{"compound": "CrPt2Cd", "space_group": "P4/mmm, no. 123", "method": "SevenNet-l3i5 (machine-learned potential)", "elastic Debye temperature [K]": 271.1}
{"compound": "TiTe2", "space_group": "P63/mmc", "method": "vdW-DF-cx", "density of states within about 0.2 eV of the Fermi level [states/eV per atom]": 0.523}
{"compound": "USn", "space_group": "R-3m, no. 166", "system": "+0.8% [0001] uniaxial strain", "method": "GGA-PBEsol", "net moment [μB/atom]": 1.03}
{"compound": "C10H14O4Pt", "space_group": "P-1, no. 2", "method": "rev-vdW-DF2", "remark": "doubtful", "mean electron mass [m_e]": 2.89}
{"compound": "Ga2Al3N3P2", "space_group": "R3m, no. 160", "method": "SevenNet-0 (machine-learned potential)", "shear modulus (Hill average) [GPa]": 33.07, "Young's modulus (Hill average) [GPa]": 87.76, "elastic constant C11 [GPa]": 112.6, "elastic constant C12 [GPa]": 42.40, "elastic constant C13 [GPa]": 73.06, "elastic constant C33 [GPa]": 222.5}
{"compound": "SnGe3Se4", "space_group": "R-3m, no. 166", "method": "GGA-PBEsol", "volume [Å³/atom]": 22.7}
{"compound": "Sr2ZnPBi", "space_group": "P21/m, no. 11", "method": "MACE-MPA-0 (machine-learned potential)", "shear modulus (Hill average) [GPa]": 15.58, "Young's modulus (Hill average) [GPa]": 39.98, "Poisson's ratio (Hill average)": 0.283, "longitudinal speed of sound in a polycrystal [km/s]": 3.196, "transverse speed of sound in a polycrystal [km/s]": 1.759, "elastic Debye temperature [K]": 184.4}
{"compound": "6H-SiC", "space_group": "P63mc", "system": "+0.75% shear strain between [1-100] and [11-20]", "method": "SCAN", "hole mass (harmonic mean over directions) [m_e]": 0.601, "median energy of the optical transitions [eV]": 8.026, "measured": "SiC (6H, P63mc): hole mass = 1 m_e (p-type, Hall measurements)"}
{"compound": "Hg2PoTe", "space_group": "P4/mmm, no. 123", "system": "+1% [110] uniaxial strain", "method": "r2SCAN+SOC", "volume [Å³/atom]": 29.9}
{"compound": "Mn2CrSe4", "space_group": "P-42m, no. 111", "method": "DFT-LDA", "remark": "doubtful: the run may have ended in a false, metastable or unconverged electronic or spin state", "net moment [μB/atom]": 0.85}
{"compound": "Ba3Mg3In2Ga", "space_group": "P-62m, no. 189", "system": "+2% equibiaxial strain in (11-20)", "method": "AM05", "density of states within about 0.2 eV of the Fermi level [states/eV per atom]": 0.927}
{"compound": "Rh2Cu7", "space_group": "Fmmm, no. 69", "method": "SevenNet-l3i5 (machine-learned potential)", "shear modulus (Hill average) [GPa]": 42.33, "Young's modulus (Hill average) [GPa]": 116.6, "Poisson's ratio (Hill average)": 0.377, "longitudinal speed of sound in a polycrystal [km/s]": 4.735, "transverse speed of sound in a polycrystal [km/s]": 2.105, "elastic Debye temperature [K]": 304.2}